First-principles data

According to transition-state theory on ωB97M-V//r2SCAN+rVV10, the reaction [C4H12NSi]* + Ru(chd)(CO)3 → [C4H12NSi]Ru(chd)(CO)2* + CO (Ru(chd)(CO)3 = tricarbonyl(1,3-cyclohexadiene)ruthenium) at a full inhibitor layer of bis(dimethylamino)dimethylsilane (bound by SiMe2(NMe2)2 + H* → SiC4H12N* + C2H7N; 2.1 per nm²), less one molecule per cell, on amorphous SiO₂ with 4.1 OH/nm² (1.45 nm² cell, gas at 10 Pa) (remark: not checked against measurements; an unconfirmed saddle; one patch of a glass that a learned potential made; the reference layer relaxed to a lower form; the slab has a lower form; with estimated vibrations) has a log10 of the net turnover frequency in s⁻¹ at 150 °C, neglecting competing reactions of -13.8, a log10 of the net turnover frequency in s⁻¹ at 250 °C, neglecting competing reactions of -11.1 and a log10 of the net turnover frequency in s⁻¹ at 350 °C, neglecting competing reactions of -9.2.